{"formula": "Mg₅Na", "sg": "No. 191", "xc": "vdW-DF3-opt2", "density of states within about 0.2 eV of the Fermi level [states/eV per atom]": 0.414, "shear modulus (Hill average) [GPa]": 16.40, "Young's modulus (Hill average) [GPa]": 40.48, "elastic constant C11 [GPa]": 43.40, "elastic constant C12 [GPa]": 13.90, "elastic constant C13 [GPa]": 14.23}
{"formula": "InTiCl₆", "sg": "No. 148", "xc": "DFT-LDA", "density of states within about 0.2 eV of the Fermi level [states/eV per atom]": 0.327, "shear modulus (Hill average) [GPa]": 23.65, "Young's modulus (Hill average) [GPa]": 59.30, "elastic constant C11 [GPa]": 67.55, "elastic constant C12 [GPa]": 19.63, "elastic constant C13 [GPa]": 28.93}
{"formula": "Ga₆AuLa", "sg": "No. 123", "xc": "DFT (PBEsol)", "density of states within about 0.2 eV of the Fermi level [states/eV per atom]": 0.275}
{"formula": "Al₅Cu₂Ti", "sg": "No. 139", "xc": "BEEF-vdW", "density of states within about 0.2 eV of the Fermi level [states/eV per atom]": 0.392}
{"formula": "Al₃Zn₃Zr₂", "sg": "No. 47", "case": "-0.75% biaxial strain in the (100) plane", "xc": "DFT-LDA", "density of states within about 0.2 eV of the Fermi level [states/eV per atom]": 0.297}
{"formula": "Sn₄Au₄LaSr", "sg": "No. 99", "xc": "TM", "remark": "doubtful: the k-mesh, or the interpolation on it, may be too coarse", "density of states within about 0.2 eV of the Fermi level [states/eV per atom]": 0.380}
{"formula": "Ba₄O₃", "sg": "No. 166", "xc": "DFT (PBEsol)", "density of states within about 0.2 eV of the Fermi level [states/eV per atom]": 0.371}
{"formula": "Mg4FeSTe4", "sg": "I-4", "xc": "r2SCAN meta-GGA", "density of states within about 0.2 eV of the Fermi level [states/eV per atom]": 0.524, "spin polarisation near the Fermi level [%]": -100, "largest spin moment on one atom [μB]": 3.418}
{"formula": "Zr6CuSn", "sg": "Pm-3", "case": "-1% uniaxial strain along [111]", "xc": "DFT (PBEsol)", "density of states within about 0.2 eV of the Fermi level [states/eV per atom]": 0.677, "energy relative to the unstrained cell [meV/atom]": 0.913, "uniaxial stress, positive in tension [GPa]": -1.244}
{"formula": "Pt₄Mg₂B", "sg": "No. 65", "case": "-2% biaxial strain in the (001) plane", "xc": "HSE03", "remark": "doubtful: differences from other cells or methods may come from unequal k-meshes, smearings or other settings", "density of states within about 0.2 eV of the Fermi level [states/eV per atom]": 0.230}
{"formula": "BeHgCuTe3", "sg": "Imm2", "xc": "BEEF-vdW", "density of states within about 0.2 eV of the Fermi level [states/eV per atom]": 0.389}
{"formula": "B2 RhAl", "sg": "Pm-3m", "case": "+2% biaxial strain in the (110) plane, other dimensions held", "xc": "HSE06 hybrid DFT", "density of states within about 0.2 eV of the Fermi level [states/eV per atom]": 0.184, "mean Fermi velocity [10⁵ m/s]": 7.905}
{"formula": "Cr₃HfN₂", "sg": "No. 99", "xc": "optB86b-vdW", "remark": "doubtful", "density of states within about 0.2 eV of the Fermi level [states/eV per atom]": 0.439, "spin polarisation near the Fermi level [%]": -24.07, "largest spin moment on one atom [μB]": 2.496}
{"formula": "ZrSnSe₂Te₂", "sg": "No. 8", "case": "-2.4% biaxial strain in the (100) plane", "xc": "HSE06+D3(BJ)", "density of states within about 0.2 eV of the Fermi level [states/eV per atom]": 0.161}
{"formula": "A15 Mo3Ga", "sg": "Pm-3n", "xc": "DFT-LDA", "density of states within about 0.2 eV of the Fermi level [states/eV per atom]": 0.473}
{"formula": "Bi₂CaIn₄", "sg": "No. 12", "xc": "DFT (PBEsol)", "density of states within about 0.2 eV of the Fermi level [states/eV per atom]": 0.526}
{"formula": "Hf3Zr3CoBi2", "sg": "P-62m", "case": "-1% biaxial strain in the (0001) plane", "xc": "MGGAC", "density of states within about 0.2 eV of the Fermi level [states/eV per atom]": 0.700}
{"formula": "Al₅IrTi₂", "sg": "No. 12", "xc": "optB88-vdW", "density of states within about 0.2 eV of the Fermi level [states/eV per atom]": 0.532}
{"formula": "CsCl-type yttrium monoantimonide", "sg": "No. 221", "xc": "r2SCAN meta-GGA", "density of states within about 0.2 eV of the Fermi level [states/eV per atom]": 0.584}
{"formula": "strontium digallide", "sg": "No. 191", "case": "+3% uniaxial strain along [1-100]", "xc": "LAK", "density of states within about 0.2 eV of the Fermi level [states/eV per atom]": 0.436, "mean Fermi velocity [10⁵ m/s]": 5.494, "uniaxial stress, positive in tension [GPa]": 3.017}
{"formula": "CuCo₆", "sg": "No. 12", "xc": "DFT (PBEsol)", "density of states within about 0.2 eV of the Fermi level [states/eV per atom]": 1.043, "spin polarisation near the Fermi level [%]": -69.97, "largest spin moment on one atom [μB]": 1.661}
{"formula": "CoRu₄Hf₅", "sg": "No. 123", "xc": "HSE12s", "density of states within about 0.2 eV of the Fermi level [states/eV per atom]": 0.226}
{"formula": "Pd₆CoFe", "sg": "No. 123", "case": "-0.75% biaxial strain in the (001) plane", "xc": "HSE06 hybrid DFT", "density of states within about 0.2 eV of the Fermi level [states/eV per atom]": 0.452, "spin polarisation near the Fermi level [%]": -55.14, "largest spin moment on one atom [μB]": 3.807}
{"formula": "CoRh₄Zr₅", "sg": "No. 123", "xc": "TASK", "density of states within about 0.2 eV of the Fermi level [states/eV per atom]": 0.906}